Simulation summary

| formula | symmetry | method | calculated VBM–CBM gap [eV] |
|---|---|---|---|
| Ag$_2$CrS$_2$F | P$\bar{3}$m1 | HSE | 1.58 |